{"formula": "LaCu4 intermetallic", "sg": "I4/mmm", "xc": "r2SCAN meta-GGA", "mass per unit volume [g/cm^3]": 7.803, "⟨dNN⟩ [Å]": 2.456, "a-axis lattice constant [Å]": 5.984, "lattice parameter c [Å]": 4.673, "average distance from the Cu site to its 9 nearest neighbors [Å]": 2.763}
{"formula": "titanium tantalum copper carbide TiTaCuC", "sg": "R3m", "xc": "r2SCAN meta-GGA", "mass per unit volume [g/cm^3]": 9.428, "⟨dNN⟩ [Å]": 2.282, "a-axis lattice constant [Å]": 3.061, "lattice parameter c [Å]": 19.81, "average distance from the Cu site to its 13 nearest neighbors [Å]": 2.934}
{"formula": "La3O4Cl", "sg": "P4/mmm", "xc": "r2SCAN meta-GGA", "mass per unit volume [g/cm^3]": 5.495, "⟨dNN⟩ [Å]": 2.484, "a-axis lattice constant [Å]": 4.083, "lattice parameter c [Å]": 9.356, "average distance from the Cl site to its 20 nearest neighbors [Å]": 3.771}
{"formula": "CuAgCdSnS4", "sg": "I-4", "xc": "r2SCAN meta-GGA", "mass per unit volume [g/cm^3]": 4.836, "⟨dNN⟩ [Å]": 2.377, "a-axis lattice constant [Å]": 5.720, "lattice parameter c [Å]": 11.14, "average distance from the Cd site to its 4 nearest neighbors [Å]": 2.562}
{"formula": "Cd3ZnSTe3", "sg": "P3m1", "xc": "r2SCAN meta-GGA", "mass per unit volume [g/cm^3]": 5.479, "⟨dNN⟩ [Å]": 2.662, "a-axis lattice constant [Å]": 4.429, "lattice parameter c [Å]": 14.58, "average distance from the Zn site to its 4 nearest neighbors [Å]": 2.679}
{"formula": "Nb6MoPt intermetallic", "sg": "Pm-3", "xc": "r2SCAN meta-GGA", "mass per unit volume [g/cm^3]": 10.08, "⟨dNN⟩ [Å]": 2.657, "a-axis lattice constant [Å]": 5.190, "average distance from the Mo site to its 12 nearest neighbors [Å]": 2.897}
{"formula": "Ru2CoAl3 intermetallic", "sg": "Cmmm", "xc": "r2SCAN meta-GGA", "mass per unit volume [g/cm^3]": 7.459, "⟨dNN⟩ [Å]": 2.517, "a-axis lattice constant [Å]": 4.138, "unit-cell edge length b [Å]": 12.41, "lattice parameter c [Å]": 2.964, "average distance from the Co site to its 14 nearest neighbors [Å]": 2.699}
{"formula": "magnesium titanium oxide Mg2TiO4", "sg": "C2/m", "xc": "r2SCAN meta-GGA", "mass per unit volume [g/cm^3]": 3.286, "⟨dNN⟩ [Å]": 1.941, "a-axis lattice constant [Å]": 10.93, "unit-cell edge length b [Å]": 3.144, "lattice parameter c [Å]": 4.981, "angle between the a and c axes of the conventional cell [degrees]": 108.6, "experiment": "Mg2TiO4 (Fd-3m): density 3.52 g/cm³ (single crystal, synthetic octahedral crystals, specific gravity)"}
{"formula": "barium palladium tin silicide BaPdSnSi2", "sg": "I4mm", "xc": "r2SCAN meta-GGA", "mass per unit volume [g/cm^3]": 6.173, "⟨dNN⟩ [Å]": 2.738, "a-axis lattice constant [Å]": 4.615, "lattice parameter c [Å]": 10.57, "average distance from the Sn site to its 5 nearest neighbors [Å]": 2.792}
{"formula": "PbBeZn2S4", "sg": "P3m1", "xc": "HSE06 hybrid DFT", "mass per unit volume [g/cm^3]": 4.610, "⟨dNN⟩ [Å]": 2.324, "a-axis lattice constant [Å]": 3.788, "lattice parameter c [Å]": 13.77, "average distance from the Pb site to its 4 nearest neighbors [Å]": 2.816}
{"formula": "OF2", "sg": "I41/amd", "xc": "r2SCAN+D3(BJ)", "mass per unit volume [g/cm^3]": 1.814, "lattice parameter c [Å]": 7.678}
{"formula": "TlGeSbI6", "sg": "P312", "xc": "r2SCAN meta-GGA", "mass per unit volume [g/cm^3]": 4.893, "⟨dNN⟩ [Å]": 3.069, "a-axis lattice constant [Å]": 7.709, "lattice parameter c [Å]": 7.650, "average distance from the I site to its 2 nearest neighbors [Å]": 3.028}